According to PET-OMat-S (machine-learned potential), NbVPt2 (No. 123) has an E<sub>form</sub> of -0.58 eV atom⁻¹.
According to PET-OMat-S (machine-learned potential), tetragonal Ta-Os compound Ta<sub>4</sub>Os (I4/m, No. 87) has an E<sub>form</sub> of -0.24 eV atom⁻¹.
According to r²SCAN+D3(BJ), orthorhombic C<sub>16</sub>H<sub>8</sub>Se<sub>3</sub> (P2<sub>1</sub>2<sub>1</sub>2<sub>1</sub>, No. 19) has an E<sub>form</sub> of 0.10 eV atom⁻¹.
According to revTPSS, tetragonal titanium niobium gallium arsenide (TiNbGa<sub>2</sub>As<sub>2</sub>) (P4mm, No. 99) (remark: doubtful: it includes the strain energy of another functional's geometry) has an E<sub>form</sub> of -0.54 eV atom⁻¹.
According to PET-OMAD-S (machine-learned potential), Sn4SSe3 (P4/mmm) has an E<sub>form</sub> of -0.44 eV atom⁻¹.
At the PET-OMat-S (machine-learned potential) level, tetragonal Zr-Mn-In compound Zr<sub>2</sub>MnIn (P4/mmm, No. 123) shows an E<sub>form</sub> of -0.21 eV atom⁻¹.
At the r2SCAN level, rhombohedral AlIn<sub>6</sub>P<sub>5</sub>Sb<sub>2</sub> (R3m, No. 160) shows an E<sub>form</sub> of -0.29 eV atom⁻¹.
At the RPA@r²SCAN level, tetragonal zirconium tantalum carbide (Zr<sub>4</sub>TaC<sub>4</sub>) (I4/m, No. 87) shows an E<sub>form</sub> of -0.86 eV atom⁻¹.